DFT results

clean TiN(100), surface Ti atom (bonded to 5 N, and to N of the adsorbate; 0.1 Å below the adsorbate-free surface's top heavy atom) beside intact adsorbed HNMe2, θ = 0.86 nm⁻² by r2SCAN ΔSCF on r2SCAN+rVV10 geometries (remark: its lab check passed, but had no case like this; its calibration, in a metal, may not carry over) -> Ti 2p3/2 BE (vs. E_F, one-point calibration to experiment) 454.89 eV